Calculated properties

We ran DFT (PBE) on TaVSi4 in C222 (remark: doubtful: it includes the strain energy of another functional's geometry) and found that its energy relative to the P2 order is -1.682 meV/atom.
We ran PBE+D3(BJ) on GaSiGe2 in P-1 (remark: doubtful: it includes the strain energy of another functional's geometry) and found that its energy relative to the P2 order is -8.169 meV/atom.